Computed values

crystal  symmetry  system  functional  remark  result  expt.
hexagonal ZrO  -  [1-100] axis strained uniaxially by -0.8%  PET-MAD-S 1.6 (machine-learned potential)  without LO-TO splitting  ω_max(Γ) 558 cm-1  -
Au2RhSc  P4/mmm  -  r2SCAN  -  atomic volume 17 Å^3/atom  -
Ga2AgAu2Sc  P-3m1  -  r2SCAN  -  DOS within ~0.2 eV of E_F 0.462 states/eV per atom; direction-averaged ω_p 5.817 eV; Drude plasma frequency for light polarized in the basal plane 5.663 eV; intraband plasma frequency ω_p (E ∥ c) 6.115 eV; direction-averaged resistivity scaling figure of merit (ρ_0λ) 10.64 10⁻¹⁶ Ω m²; ab-plane ρ × λ 10.82 10⁻¹⁶ Ω m²  -
CdNaAgSiS4  I-4  -  PBEsol  -  elastic tensor component C13 43.91 GPa; elastic tensor component C33 76.93 GPa; elastic tensor component C44 14.72 GPa; ν (Hill average) 0.370; polycrystalline longitudinal sound velocity 4.457 km/s; polycrystalline shear wave velocity 2.022 km/s  -
Ga7P2As2Sb3  R3m  -  PBEsol  -  B_0 62 GPa  -
CdZnBe2S4  Pm  -  HSE06  -  computed lowest direct band-gap energy E_dir 3.550 eV  -
AlAu2Cd  P4/mmm  -  optB86b-vdW  -  DOS within ~0.2 eV of E_F 0.258 states/eV per atom; avg. Fermi velocity v_F 11.81 10⁵ m/s  -
rhombohedral InSe  -  shear strain of +4.5% between the [1-100] and [0001] directions  LDA (VWN)  -  computed bandgap energy 0.2 eV  unstrained InSe (γ, R3m): band gap = 1.29 eV